Calculated properties

r2SCAN ΔSCF on r2SCAN+rVV10 geometries predicts that an O atom (in Cl3OW; bonded to W) of reacted WOCl4 (split into Cl3OW (on O and Ru) and Cl (on Ru)) on O-precovered Ru(0001) (0.25 ML, hcp sites, 2×2) (adsorbate coverage of 0.99 per nm²) (remark: its lab check passed, but had no case like this; other products may be lower) has a core-level O 1s binding energy (from the Fermi level, calibrated to one measured line) of 530.07 eV.
r2SCAN+rVV10 on rescaled r2SCAN geometries predicts that S bound to the Si vacancy in RuSi in Pm-3m, No. 221 (S coordinated by 8 Ru and 5 Si, vacancy formation energy included, S referenced to S2 gas and removed Si to elemental Si) (remark: not checked against measurements) has a solution energy (without zero-point energy) of 1.87 eV and a solution energy (with zero-point energy from r2SCAN) of 1.89 eV.